Computed values

Calculations on the neutral titanium vacancy (site 1 of 2) in NbRu$_{6}$Ta$_{2}$Ti$_{3}$ (space group I4/mmm) (24-atom cell) with HSE06 yield a density of states N(E) averaged over approximately E$_{F}$ ± 0.4 eV of 0.298 states/eV per atom.
With HSE06, we obtain for BeP$_{2}$ (space group C2/c) a calculated lowest direct bandgap of 1.669 eV.
With r2SCAN+rVV10, we obtain for the neutral copper vacancy in BaCuIO$_{6}$ (space group P312) (54-atom cell) a cell spin magnetic moment of 7 μB and a largest on-site spin moment of 1.011 μB.
Calculations on As$_{6}$Co$_{6}$MnTi$_{2}$ (space group R$\bar{3}$) with PBEsol yield a ΔE$_{f}$ of -0.4 eV atom⁻¹.
With PET-OMat-S (machine-learned potential), we obtain for substitutional hafnium on the niobium site in IrNbSr (space group P4/nmm) (1 in 8) a substitution energy of -0.8 eV.
Calculations on AsBiP$_{2}$Sb$_{2}$Sc$_{6}$ (space group C2/m) with r²SCAN yield an atomic volume of 23 Å³ per atom.
Calculations on the Nb$_{2}$O$_{8}$TiV (100) surface (space group Imm2) (10.0 Å film) with r²SCAN (remark: doubtful: the gap is so narrow that the bands may be crossed or inverted) yield a calculated bandgap of 0.0 eV.
With LDA, we obtain for GeMgO$_{3}$ (space group Cm) (remark: doubtful: it includes the strain energy of another functional's geometry) a ΔE$_{f}$ of -2.3 eV atom⁻¹. Experimentally, GeMgO3 (phase not stated) has a formation enthalpy of -1208.3 kJ/mol (298 K).
With PET-OMAD-S (machine-learned potential), we obtain for Cu$_{2}$La$_{3}$Zn (space group P4/mmm) a frequency of the lowest Γ-point optical mode (negative values denote imaginary frequencies) of 44.67 cm⁻¹.
Calculations on a (010) film of CaPb2Te3 (about 10 Å thick, with Ba for the outermost Ca) with HSE06 yield a conduction band minimum below the vacuum level of 2.8 eV.
With HSE06, we obtain for the Cd$_{4}$MgO$_{5}$ (110) surface (space group I4/mmm) (6.9 Å film) a γ$_{surf}$ of 0.6 J/m2.
Calculations on As$_{3}$La$_{8}$PSe$_{4}$ (space group R$\bar{3}$m) with BEEF-vdW yield a density of states N(E) averaged over approximately E$_{F}$ ± 0.4 eV of 0.520 states/eV per atom.
Calculations on Fe substituting for Co (next to 12 Co) in RuRh2Co2 (space group P3m1) (25% Fe) with PBEsol yield a density of states N(E) averaged over approximately E$_{F}$ ± 0.4 eV of 1.339 states/eV per atom, a spin polarization near E$_{F}$ of -6.99 %, a cell spin magnetic moment of 7.057 μB and a largest on-site spin moment of 2.514 μB.
Calculations on the CaClO$_{2}$Y (010) surface (space group C2/m) (7.9 Å film) with r²SCAN yield an ionization energy of 5.4 eV.
With HSE06, we obtain for Cl substituting for Se in Mg2CuGaSe4 (space group I-42m) (1 in 20) a calculated largest gap near E$_{F}$ of 1.148 eV, a calculated electronic gap between occupied and empty levels of 0.661 eV, a cell spin magnetic moment of 1 μB and a largest on-site spin moment of 0.273 μB.
Calculations on Sc2Co3Cu3Au (space group Cm) with MACE-MPA-0 (machine-learned potential) yield an atomic volume of 14 Å³ per atom.
Calculations on a neutral Sc-on-Pt antisite in Sc4Pt2AgZn (space group R-3m) (32-atom cell, from the pure elements) with MS-PBEl (remark: doubtful: it includes the strain energy of another functional's geometry) yield an E$_{form}$ of 3.7 eV.
With SevenNet-0 (machine-learned potential), we obtain for neutral antisite gold on the germanium sublattice (4-fold site) in Au$_{4}$Ba$_{2}$Ge$_{3}$Mg (space group P$\bar{4}$m2) (30-atom cell, from the pure elements) an E$_{form}$ of -0.2 eV.
Calculations on the Ge$_{2}$LaMgRh (100) surface (space group I$\bar{4}$m2) (12.5 Å film) with PBEsol yield an E$_{vac}$ − E$_{F}$ of 3.6 eV.
With PBEsol, we obtain for Bi substituting for Hg (site 2 of 3) in Hg3Zn2Se5 (space group Cm) (1 in 9) (remark: doubtful) a substitution energy of 0.4 eV.
With PBEsol, we obtain for the Bi$_{3}$ScSe$_{6}$ (010) surface (space group P2$_{1}$/m) (4.0 Å film) a conduction band minimum below the vacuum level of 4.2 eV.
With LDA, we obtain for Ta substituting for Ge in rutile GeO2 (space group P42/mnm) (1 in 8) (remark: doubtful: it includes the strain energy of another functional's geometry) a substitution energy of -2.9 eV.
Calculations on a neutral Y-on-Ni antisite (site 1 of 3) in Y2Ni4AuAs3 (space group P-4m2) (30-atom cell) with BEEF-vdW yield a density of states N(E) averaged over approximately E$_{F}$ ± 0.4 eV of 0.503 states/eV per atom.
With LDA, we obtain for CaPb2Br6 (space group C2/m) an average electron effective mass of 0.53 m₀.